First-principles data

## additional potassium atom in the amorphous W2C matrix, initial guess: largest voids, structure relaxed, mean across sites
RPBE on r2SCAN geometries results
remark: the same calculation in r2SCAN missed its lab check; a learned potential made the glass; an estimate, as the glass settled further at some sites; other atoms move most in some hops; single hops understate the barrier to diffusion
solution energy at the easiest hop's saddle (against bulk K): 8.87 eV